First-principles data

α-cristobalite SiO₂(101) surface with a single-silanol density of 4.9 nm⁻², reaction O-H* + Si2H6 → O-SiH3* + SiH4 (first ligand exchange), lateral cell area of 1.63 nm²; RPBE//r²SCAN+rVV10 (remark: not checked against measurements); precursor-state adsorption energy before reaction (negative = bound): 0.25 eV; reaction energy after desorption of the gaseous product, relative to the separated reactants: -0.65 eV; pre-desorption reaction energy, from separated reactants to adsorbed products: -0.56 eV; energy needed to release the adsorbed product into the gas phase: -0.09 eV
fluorite NiSi₂(111)/NiSi₂(111) interface (Si termination on both sides) with 3.2 × 10¹⁴ O atoms/cm², order bottom → top, close-packed rows parallel, leads in twin relation; DFT (r2SCAN) (remark: an idealized interface); average Bader charge per O atom in the interlayer: -1.71 e; closest O-Si approach: 1.62 Å; closest O-Ni approach: 3.22 Å